Calculated properties

Within DFT-r2SCAN, Ba1 Ge2 Zn2 (I4/mmm) is found to have a ΔH<sub>f</sub> of -0.45 eV/atom.

Ag1 As3 Ba2 (Fmmm) was studied in r²SCAN+rVV10, where its Fermi-level density of states equals 0.28 per eV per atom.

Rb3VF6 (C2/m) was studied in DFT-HSE06, where its magnitude of the largest V magnetic moment within atomic spheres equals 1.55 μ_B.

Cs9 O4 Sc1 (I4/mcm) was studied in r²SCAN+rVV10, where its size of the O NMR quadrupolar coupling C<sub>Q</sub> equals 1.59 MHz and its highest ν<sub>NQR</sub>(O) equals 0.468 MHz.

Br1 Cl1 H1 Na1 (Cm) was studied in r²SCAN+rVV10, where its hole mass 7° off the a-axis equals 1.4 m0, its hole effective mass along the b axis equals 3.2 m0 and its m<sub>h</sub>* (7° from c*) equals 14 m0.

B1 Ca2 Ru2 Si2 (C2/m) was studied in DFT-r2SCAN, where its bulk resistivity times mean free path along the axis where the product is largest equals 41.1 ×10⁻¹⁶ Ω m².

Within DFT-r2SCAN, Ge2 Ir2 Pr1 (P4/nmm) is found to have a CIELAB lightness of 76, a CIELAB red-green coordinate a* of -1, a color parameter b* of 8 and a CIELAB chroma C* of 9.

Within DFT-r2SCAN, N1 O2 Re1 Sr1 (Pmma) is found to have a ratio of absorption cross-section to particle volume for a small sphere suspended in water at wavelengths of 400 to 700 nm of 20 μm²/μm³ and a ratio of absorption cross-section to particle volume for a small sphere suspended in water at wavelengths of 700 to 1350 nm of 19 μm²/μm³.

Within DFT-r2SCAN, Ag1 Ge13 P1 Si17 (Pm) is found to have an ω<sub>p</sub> of 0.98 eV, an rms electron group velocity at E<sub>F</sub> of 2.45 ×10⁵ m/s, a ρλ of 147 ×10⁻¹⁶ Ω m², a lowest free-carrier plasma energy of 0.42 eV, a largest principal value of ω<sub>p</sub> of 1.39 eV and a ρλ product along the best axis of 94.4 ×10⁻¹⁶ Ω m².

PrNi3In6 (Pmmn) was studied in DFT-r2SCAN, where its mean interband ε″ (800–2500 nm) equals 31.

Within r²SCAN+U+rVV10 shifted to the HSE06 gap, Br7 Cs3 Mn1 (P4/mbm) is found to have an ordinary index n<sub>o</sub> at 589 nm (E ⊥ c) of 1.58 and a refractive index at 589 nm for light polarized along c of 2.28.

V3CSe3 (P21/m) was studied in DFT-r2SCAN, where its magnetization M equals 0.00 μ_B/atom.